With r2SCAN, we obtain for RhPd6Ag in C2/m a computed bandgap energy of 0.0 eV.
Calculations on CaY2Zn2 in P4/mbm with r2SCAN yield an interband part of Im ε(ω) at a photon energy of 0.5 eV of 83, an interband part of Im ε(ω) at a photon energy of 0.75 eV of 52, an interband part of Im ε(ω) at a photon energy of 1 eV of 33, an interband part of Im ε(ω) at a photon energy of 1.25 eV of 29, an interband part of Im ε(ω) at a photon energy of 1.5 eV of 20 and an interband part of Im ε(ω) at a photon energy of 2 eV of 10.
Calculations on In6PdY in P4/mmm, #123 with r2SCAN yield a bare Drude plasma energy of 4.55 eV, a smallest principal Drude plasma energy ħω_p of 4.15 eV, a lowest bulk plasmon energy of 11.92 eV, a LSPR quality factor −ε′/ε″ (λ = 633 nm) of 0.22, a solar absorptivity of the opaque material of 32 % and a luminous transmittance of a 10 nm thick film of 13 %.
Calculations on SrUO8Te2 in C2/m, #12 with r2SCAN+rVV10 yield a zz component of the Te electric-field-gradient tensor in its principal axis system of -51.1 ×10²¹ V/m² and an EFG asymmetry (Te) of 0.27.
With r2SCAN, we obtain for GaRh4TiMg2 in P4/mmm, #123 a zz component of the Ga electric-field-gradient tensor in its principal axis system of 0.42 ×10²¹ V/m², an EFG asymmetry (Ga) of 0.00, a magnitude of the Ga quadrupole coupling constant of 1.72 MHz and a highest zero-field quadrupole resonance frequency of the Ga nuclei of 0.862 MHz.
Calculations on Pb3As2O8 in R-3m, #166 with r2SCAN yield an As 4p orbital occupancy per atom of 1.2, a DOS-weighted average of E − E_VBM over occupied As 4p states of -4.69 eV, an O 2p orbital occupancy per atom of 5.0 and a DOS-weighted average of E − E_VBM over occupied O 2p states of -2.45 eV.
With r2SCAN+U, we obtain for FeCoBi2O6 in P4mm, #99 an effective mass of electrons in the (001) plane of 2.4 mₑ and a m_e*[001] of 3.2 mₑ.
Calculations on orthorhombic Sr2Ge with r2SCAN yield a C11 of 46.0 GPa, a C12 of 16.2 GPa, a C13 of 17.9 GPa, a C22 of 57.0 GPa, a C23 of 22.8 GPa and a C33 of 55.5 GPa.
Calculations on Cs2SiSeS2 in C2/m, #12 with r2SCAN+rVV10 yield a mean Bader atomic volume of cesium of 39.4 Å^3, a mean Bader atomic volume of silicon of 6.7 Å^3, a mean Bader atomic volume of selenium of 43.7 Å^3 and a mean Bader atomic volume of sulfur of 37.0 Å^3.
With r2SCAN+rVV10, we obtain for TaSe2 in P-6m2, #187 a resistivity–mean free path product along the worst axis of 164 ×10⁻¹⁶ Ω m² and a current spin polarisation P of 15 %.
With r2SCAN, we obtain for Mo2O11P2 in Pnma, #62 an electron DOS effective mass of 8.2 mₑ, an effective density of states in the conduction band at room temperature of 5.9e+20 cm⁻³, an E_CB2 − E_CB1 of 0.00 eV, a hole mass of 5.8 mₑ, a density of states effective mass of holes of 7.6 mₑ and an effective density of states at the valence band edge at room temperature of 5.3e+20 cm⁻³.
Calculations on Sn2GeTe3 in P-3m1 with HSE06 yield a computed bandgap energy of 0.3 eV.
Calculations on Sr2Pt4Ga3As in P-4m2 with r2SCAN yield a 4d-projected local density of states at the Fermi level per eV per strontium atom of 0.27, a 5d-projected local density of states at the Fermi level per eV per platinum atom of 0.27, a 4s-projected local density of states at the Fermi level per eV per gallium atom of 0.086, a 4p-projected local density of states at the Fermi level per eV per gallium atom of 0.35, a 4s-projected local density of states at the Fermi level per eV per arsenic atom of 0.050 and a 4p-projected local density of states at the Fermi level per eV per arsenic atom of 0.29.
Calculations on Pt8Sr2P in Amm2, #38 with r2SCAN yield a C44 of 52.6 GPa, a C55 of 65.7 GPa and a C66 of 74.7 GPa.
Calculations on La5Si3O in P63/mcm, #193 with r2SCAN yield a volume-normalized absorption cross section of a small nanosphere in water (400–700 nm) of 14 μm²/μm³ and a volume-normalized absorption cross section of a small nanosphere in water (700–1350 nm) of 6.6 μm²/μm³.
With r2SCAN+rVV10, we obtain for Cr2Mn3Te8 in P-3m1, #164 a resistivity–mean free path product along the worst axis of 52.4 ×10⁻¹⁶ Ω m² and a current spin polarisation P of 74 %.
With r2SCAN, we obtain for CaMg3Zn in P21/m a ΔE_f of -0.1 eV atom⁻¹.
With r2SCAN, we obtain for AlPt6Sc in P4/mmm, #123 a CIELAB lightness L* of 80, an a* of 3, a CIELAB b* of -6 and a chroma (C*_ab) of 7.
Calculations on Cs2CuP in Cmcm with HSE06 yield a computed bandgap energy of 1.6 eV.
With r2SCAN, we obtain for Pt9PdY2 in P4/mmm, #123 a volume-normalized absorption cross section of a small nanosphere in water (400–700 nm) of 13 μm²/μm³ and a volume-normalized absorption cross section of a small nanosphere in water (700–1350 nm) of 4.4 μm²/μm³.
With r2SCAN+rVV10 shifted to the HSE06 gap, we obtain for CuAl2Se4O12 in P21/c, #14 a b-axis refractive index at 589 nm of 1.80, a refractive index n_c at 589 nm of 1.82 and a refractive index n at 589 nm for polarisation normal to (100) of 1.83.
With r2SCAN+U, we obtain for Sr2CrNbO6 in C2/m a m_e* of 0.73 mₑ.
With r2SCAN, we obtain for Rh3Ca2Li in R-3m, #166 an interband part of Im ε(ω) at a photon energy of 3 eV of 13 and an interband part of Im ε(ω) at a photon energy of 5 eV of 5.7.
Calculations on Y3Pd2Cu4 in C2/m with r2SCAN yield an electronic DOS at the Fermi energy of 0.62 per eV per atom.